Computed values

beta-Si3N4, Hg on the Si site, charge -3, spin 1/2, about Cs symmetry, nucleus: Si with 4 N at 1.65 to 1.77 Å, 2.9 Å from the atom with the most spin, mean of 2 alike by DD-PBE0 on HSE06 geometries (remark: this charge is never the stable one) → spin-up minus spin-down electron count in the atom's Voronoi cell -0.001 electrons
hydroxylated anatase TiO2(001) (4.7 terminal OH nm⁻²), reaction O-Ti(NMe2)3* + O3 → O-Ti(NMe2)2(NMeCH2-OOOH)* (oxidant's insertion; following O-H* + Ti(NMe2)4 → O-Ti(NMe2)3* + HNMe2; the grafted Ti is bonded to one O of the surface), 1.28 nm² slab cell by HSE06-D3(BJ)//r2SCAN+rVV10 (remark: not checked against measurements; an electron probably moves on adsorption; the starting surface has a lower form; the surface has already gained unpaired spins) → adsorption energy before reaction (negative if bound) -0.90 eV
4H-SiC (space group P63mc), Ru on Si's site, on the hexagonal site of Si, net spin 1 μB at charge +1 and 0 μB at charge 0 by DD-r2SCAN (remark: such values missed their lab check) → PL FWHM (0 K, electron capture, initial charge +1) 0.35 eV, emission bandwidth at 0 K for hole capture by a center of charge 0 0.34 eV
cluster of 6 Co atoms on a MoTe2 monolayer, most stable configuration found, no reaction with the surface by rev-vdW-DF2 (remark: the same calculation in r2SCAN+rVV10 missed its lab check; an atom lies within the surface; includes the cost of raising sunken adatoms to the surface; a larger cell may hold a lower, longer shape; rests on an intact structure that is metastable against reacting with the surface) → energy gain per atom on clustering of isolated adatoms (positive if clustering is favorable) -0.57 eV, E_detach (one atom to an isolated adatom) -0.38 eV
zinc blende ZnSe, In on the Zn site, in the q = +1 charge state by HSE06 → In self-force constant (same in all directions) 9.4 eV/Å²
Al3Sc (space group Pm-3m), Cu3Au-type structure, (111) biaxial tension, in-plane strains equal, out-of-plane direction relaxed by PBEsol (remark: not checked against measurements; in r2SCAN an instability sets in before the peak) → ideal biaxial strength (first maximum of the true stress) 14.1 GPa, biaxial engineering strain ε_peak corresponding to the peak stress 22 %
first transition state in the aqueous cleavage of the Si-O bond of Si(OH)2-O in the ring Si(OH)2O(SiH2O) (a cluster model of strained SiO2) by H3PO4 with H3O⁺, 3 further explicit waters, etchant at 1 mol/L, its parts already together, associative path; at this point: Si-O forms by B3LYP-D4/C-PCM → d(Si–O) for the bond to the leaving group 1.687 Å, absolute value of the imaginary frequency 66 cm-1, length of the partially formed Si-O bond 2.517 Å, ∠(incoming group···central atom–leaving group) 81 deg
atomic H adsorbed on Al/Cu-terminated η2-CuAl(001) (axes b < c < a) by rev-vdW-DF2 (remark: this method missed its lab check) → formation energy referenced to gas-phase H2 -0.21 eV
non-crystalline In-Ga oxide of metal composition In:Ga = 1:1, O atom (bonded to 1 In and 2 Ga; 3.58 Å from the defect) at an O vacancy holding two H (charge +2; as one H on metal and a hydroxyl; the missing O was bonded to 3 In and 1 Ga; nearest metals In at 2.0 Å, In at 2.2 Å, Ga at 2.4 Å, In at 2.8 Å and In at 3.8 Å) by LAK on r2SCAN geometries (remark: such values missed their lab check; a learned potential made the glass) → ¹⁷O QCC (C_Q) 4.65 MHz
zinc-blende InP (space group F-43m), Ru on In's site, net spin 1 μB at charge 0 and 2 μB at charge -1 by r²SCAN (remark: one charge would lose its carrier to a band; such values missed their lab check) → emission bandwidth at 0 K for hole capture by a center of charge -1 0.13 eV
post-reaction complex for the gas-phase ligand metathesis NbF5 + Ga(CH3)3 → Nb(CH3)F4 + Ga(CH3)2F, total electron spin 0 by PBE0-D3(BJ)//ωB97X-D3(BJ) (remark: not checked against measurements) → ΔH(298 K) relative to separated reactants -80.2 kJ mol⁻¹
amorphous In-Ga-Zn oxide (In:Ga:Zn = 1:3:2), O atom (bonded to 1 In, 1 Ga and 1 Zn; 3.26 Å from the defect) at interstitial H (charge +1; as a hydroxyl; nearest metals Ga at 2.3 Å, Zn at 2.4 Å, Zn at 2.5 Å, Zn at 2.7 Å and Ga at 2.9 Å) by r²SCAN (remark: not checked against measurements; a learned potential made the glass; includes a lasting rearrangement of the glass; without the cell's charged background, about 0.2 eV higher per unit of positive charge; with the core hole its sign may differ) → ΔEB(O 1s, initial state) with respect to the pristine-film O average 0.10 eV, initial-state contribution to the O 1s binding energy shift, referenced to the same atom with no defect present 0.17 eV
Nb_1 on Ni(111) by RPBE (remark: the same calculation in r2SCAN+rVV10 missed its lab check on barriers) → adatom migration barrier for hopping in the most favorable direction 0.109 eV
As_Ga near the Al2O3/cation-terminated In0.5Ga0.5As(001) interface, d = 6.5 Å from interface 1 on the In0.5Ga0.5As side, upper In0.5Ga0.5As (001) face with cation termination contacting Al2O3, 4×As coordination by HSE06 (remark: one site in one model; this method missed its lab check) → a_iso (75As, atom with the most spin, q = +1) 312.9 MHz
polar Pca2₁ ZrO2 containing Zn on 3.12% of cation sites together with compensating O-site vacancies on 1.56% of O sites, film constrained in plane to the (001) net of the polar phase, biaxially strained by -2%, own lowest-energy orientation, alloy modeled by one Zr31ZnO63 SQS by HSE06 on r2SCAN+rVV10 geometries (remark: not checked against measurements) → energy above the polar Pca2_1 film -22.1 meV per formula unit
(OH + H)/Ge(100)-(2×1) (one pair per dimer, all OH on one side of the row), surface O atom (bonded to H, and to C of the adsorbate; donating an H bond to O; 0.7 Å above the adsorbate-free surface's top heavy atom) beside reacted hexafluoroacetylacetone (enol) (turned into C5H3F6O3 (with OH from the slab, on Ge)), surface coverage 0.78 nm⁻² by r2SCAN ΔSCF on r2SCAN+rVV10 geometries (remark: its lab check passed, but had no case like this; other products may be lower) → EB(O 1s) (adsorbate-free surface E_vac = 0, calibrated to one experimental line) 537.29 eV